First-principles data

According to RPBE on rescaled r2SCAN geometries, an extra Cl atom in amorphous Ru72B28 (in one cell, at the highest saddle of the easiest endless path, with nearby atoms Ru 2.16, Ru 2.16, Ru 2.19, Ru 2.67 Å away, without zero-point energy) (remark: not checked against measurements; one hop may have a higher saddle; for H in metallic glasses such barriers are mostly above the measured ones; a learned potential made the glass) has an activation energy Qp for permeation from gaseous Cl2 on a per-atom basis of 4.72 eV.

According to RPBE on rescaled r2SCAN geometries, one additional S atom incorporated in an amorphous Ta2N matrix (in one cell, at the highest saddle of the easiest endless path, with nearby atoms Ta 2.23, Ta 2.26, Ta 2.30, Ta 2.53, Ta 2.68 Å away, without zero-point energy) (remark: not checked against measurements; for H in metallic glasses such barriers are mostly above the measured ones; a learned potential made the glass) has a per-atom permeation barrier with respect to gaseous triplet S2 of 1.58 eV.

According to RPBE on rescaled r2SCAN geometries, one additional He atom incorporated in an amorphous MoN matrix (in one cell, at the highest saddle of the easiest endless path, with nearby atoms Mo 1.83, N 1.84, N 1.96, N 1.99, Mo 2.27 Å away, without zero-point energy) (remark: not checked against measurements; a lower path may have been missed; for H in metallic glasses such barriers are mostly above the measured ones; a learned potential made the glass) has an Ea,perm per atom (He gas reference) of 3.79 eV and a diffusion activation energy of 2.56 eV.

At the PBEsol on rescaled r2SCAN geometries level, one additional O atom incorporated in an amorphous Ni60Nb40 matrix (average over simulation cells, zero-point energy not included) (remark: not checked against measurements; an unconverged hop may be higher; for H in metallic glasses such barriers are mostly above the measured ones; a learned potential made the glass) shows a per-atom permeation barrier with respect to gaseous triplet O2 of -1.83 eV.

According to r2SCAN, one additional B atom incorporated in an amorphous Ti42Si8N50 matrix (average over simulation cells, zero-point energy not included) (remark: not checked against measurements; a cell of the glass isn't fully settled; the settled glass's own saddles weren't calculated, which makes the barrier unsure; an unconverged hop may be higher; for H in metallic glasses such barriers are mostly above the measured ones; a learned potential made the glass) has a permeation activation energy per atom, from α-rhombohedral B of 2.22 eV.

According to RPBE on rescaled r2SCAN geometries, one additional C atom incorporated in an amorphous WN matrix (single cell, transition state limiting the easiest percolating path, nearest neighbors N 1.81 Å and W 2.02, 2.06, 2.08, 2.14, 2.28 Å, ZPE not included) (remark: not checked against measurements; an unconverged hop may be higher; for H in metallic glasses such barriers are mostly above the measured ones; a learned potential made the glass) has an activation energy of permeation per atom, from diamond of 3.31 eV.

At the PBEsol on rescaled r2SCAN geometries level, one additional Ar atom incorporated in an amorphous Ti35Al15N50 matrix (in one cell, at the highest saddle of the easiest endless path, with nearby atoms Ti 2.41, Ti 2.49, Ti 2.60, N 2.64, N 2.66, Ti 2.66, N 2.72, N 2.76, Ti 2.84 Å away, without zero-point energy) (remark: not checked against measurements; an unconverged hop may be higher; for H in metallic glasses such barriers are mostly above the measured ones; a learned potential made the glass) shows an Ea,perm per atom (Ar gas reference) of 6.71 eV.

According to r2SCAN, one additional H atom incorporated in an amorphous TaC matrix (one cell, migration-limiting saddle on the easiest endless route, neighbours C 1.41 Å, Ta 1.94 Å, Ta 1.95 Å, Ta 2.36 Å, zero-point energy not included) (remark: not checked against measurements; for H in metallic glasses such barriers are mostly above the measured ones; a learned potential made the glass) has an activation energy Qp for permeation from gaseous H2 on a per-atom basis of 1.10 eV and a diffusion activation energy of 1.47 eV.